Computed values

Crystal & System & Functional & Remark & two-body interaction energy at 0.6 Å separation [eV] & two-body interaction energy at 0.7 Å separation [eV] & two-body interaction energy at 0.8 Å separation [eV] & two-body interaction energy at 0.9 Å separation [eV] & two-body interaction energy at 1 Å separation [eV] & two-body interaction energy at 1.1 Å separation [eV] \\
\hline
an isolated pair of neutral Ca and Te atoms & lowest electronic state found, relative to the separate atoms & scalar-relativistic Hartree-Fock & not checked against measurements & 1046.1 & 624.3 & 398.1 & 266.3 & 183.9 & 128.4 \\